Task: estimate the DFT-PBE result for the (100) surface of FeB-type TiSi (space group Pnma) (6.5 Å film) (remark: doubtful).
Answer: mean density of states in a window of roughly ±0.2 eV centred on E_F 0.589 states/eV per atom

Task: estimate the DFT-PBEsol result for the (110) surface of TiAu4 (space group No. 87) (4.6 Å film).
Answer: mean density of states in a window of roughly ±0.2 eV centred on E_F 0.839 states/eV per atom

Q: What does DFT-PBE give for BaCuP (space group No. 194)?
A: The mean density of states in a window of roughly ±0.2 eV centred on E_F is 0.157 states/eV per atom.

Q: What does DFT-PBEsol give for PdPb2 (space group No. 140)?
A: The mean density of states in a window of roughly ±0.2 eV centred on E_F is 0.526 states/eV per atom.

Task: estimate the DFT (LDA) result for the (110) surface of L10 MnGa (space group No. 123) (3.8 Å film).
Answer: mean density of states in a window of roughly ±0.2 eV centred on E_F 1.098 states/eV per atom, spin polarization around the Fermi energy -67.37 % and highest spin moment of any atom 3.569 μ_B

Q: What does DFT-r2SCAN give for a two-dimensional crystal of TaSnTe4 (space group No. 10) (1 layer) (remark: doubtful)?
A: The mean density of states in a window of roughly ±0.2 eV centred on E_F is 0.307 states/eV per atom.

Q: What does DFT-PBE give for PtNiSi2 (space group No. 26)?
A: The mean density of states in a window of roughly ±0.2 eV centred on E_F is 0.248 states/eV per atom.

Task: estimate the DFT-PBEsol result for the (010) surface of Ti3MoN2 (space group No. 44) (4.1 Å film).
Answer: mean density of states in a window of roughly ±0.2 eV centred on E_F 0.943 states/eV per atom

Q: What does DFT-r2SCAN give for the (0001) surface of RhPd2 (space group No. 164) (20.2 Å film)?
A: The mean density of states in a window of roughly ±0.2 eV centred on E_F is 1.934 states/eV per atom.

Task: estimate the DFT-PBE result for the (111) surface of L12-ordered Fe3Pt (6.4 Å film).
Answer: mean density of states in a window of roughly ±0.2 eV centred on E_F 1.217 states/eV per atom, spin polarization around the Fermi energy -71.57 % and highest spin moment of any atom 2.923 μ_B

Q: What does DFT-PBE give for the (100) surface of WPt3 (space group No. 139) (3.9 Å film)?
A: The mean density of states in a window of roughly ±0.2 eV centred on E_F is 0.900 states/eV per atom.

Q: What does DFT-PBE give for the (100) surface of Ni2CuSn (space group Ama2) (8.5 Å film)?
A: The mean density of states in a window of roughly ±0.2 eV centred on E_F is 0.676 states/eV per atom.

Task: estimate the MS2 result for LaRhGe3 (space group No. 107).
Answer: mean density of states in a window of roughly ±0.2 eV centred on E_F 0.330 states/eV per atom

Task: estimate the DFT (LDA) result for a (110) surface slab of RhAl (about 8 Å thick).
Answer: mean density of states in a window of roughly ±0.2 eV centred on E_F 0.403 states/eV per atom

Q: What does DFT-PBEsol give for a (111) film of ScIn3 (about 13 Å thick, with Ga for the outermost In)?
A: The mean density of states in a window of roughly ±0.2 eV centred on E_F is 0.484 states/eV per atom.

Q: What does WC give for a (001) surface slab of LiTiO2 (about 8 Å thick, with In for the outermost Ti)?
A: The mean density of states in a window of roughly ±0.2 eV centred on E_F is 0.218 states/eV per atom.

Q: What does DFT-PBEsol give for the (100) surface of LaFeSi (space group No. 129) (12.1 Å film) (remark: doubtful)?
A: The mean density of states in a window of roughly ±0.2 eV centred on E_F is 1.174 states/eV per atom.

Task: estimate the DFT-PBE result for the (11-20) surface of TiTaSi2 (space group No. 166) (5.4 Å film).
Answer: mean density of states in a window of roughly ±0.2 eV centred on E_F 0.924 states/eV per atom

Q: What does DFT-PBE give for the (110) surface of CoNiSnSi (space group No. 99) (9.1 Å film)?
A: The mean density of states in a window of roughly ±0.2 eV centred on E_F is 0.778 states/eV per atom.

Q: What does DFT (LDA) give for a (111) surface slab of Co (about 8 Å thick, with Pd for the outermost Co)?
A: The mean density of states in a window of roughly ±0.2 eV centred on E_F is 0.942 states/eV per atom, the spin polarization around the Fermi energy is -53.30 % and the highest spin moment of any atom is 1.740 μ_B.

Q: What does DFT-r2SCAN give for the (100) surface of Ru5Rh2 (space group No. 12) (8.8 Å film)?
A: The mean density of states in a window of roughly ±0.2 eV centred on E_F is 1.213 states/eV per atom.

Q: What does DFT-PBEsol give for the (100) surface of Au3Bi (space group No. 59) (6.8 Å film) (remark: doubtful)?
A: The mean density of states in a window of roughly ±0.2 eV centred on E_F is 0.414 states/eV per atom.

Q: What does r2SCAN+rVV10 give for the (11-20) surface of Ti4CrFe2Ni (space group No. 160) (8.5 Å film) (remark: doubtful)?
A: The mean density of states in a window of roughly ±0.2 eV centred on E_F is 1.025 states/eV per atom.

Task: estimate the DFT-PBE result for a (10-10) surface slab of NiZnSn2 (about 7 Å thick).
Answer: mean density of states in a window of roughly ±0.2 eV centred on E_F 0.559 states/eV per atom

Task: estimate the RPBE result for a (100) surface slab of TaWGe2Si2 (about 8 Å thick (on the ordered crystal's own axes), with Pt for the outermost Ge).
Answer: mean density of states in a window of roughly ±0.2 eV centred on E_F 0.666 states/eV per atom

Q: What does optB86b-vdW give for the (110) surface of Mo (6.7 Å film)?
A: The mean density of states in a window of roughly ±0.2 eV centred on E_F is 1.036 states/eV per atom.

Q: What does DFT-r2SCAN give for the (100) surface of Zr3Ga2 (space group No. 127) (7.3 Å film)?
A: The mean density of states in a window of roughly ±0.2 eV centred on E_F is 1.311 states/eV per atom.

Q: What does DFT (LDA) give for a (001) surface slab of W (about 14 Å thick, with Ti for the outermost W)?
A: The mean density of states in a window of roughly ±0.2 eV centred on E_F is 0.818 states/eV per atom.

Task: estimate the DFT-PBE result for a (110) surface slab of NaTl (about 8 Å thick, with Pb for the outermost Na) (remark: doubtful).
Answer: mean density of states in a window of roughly ±0.2 eV centred on E_F 0.486 states/eV per atom

Task: estimate the r2SCAN+rVV10 result for the (001) surface of β-MoB (10.7 Å film).
Answer: mean density of states in a window of roughly ±0.2 eV centred on E_F 0.590 states/eV per atom

Task: estimate the r2SCAN+rVV10 result for Hf2ZrSe3Te3 (space group No. 8).
Answer: mean density of states in a window of roughly ±0.2 eV centred on E_F 0.091 states/eV per atom

Task: estimate the DFT-PBEsol result for the (010) surface of PdSe2 (space group Pa-3) (9.4 Å film).
Answer: mean density of states in a window of roughly ±0.2 eV centred on E_F 0.414 states/eV per atom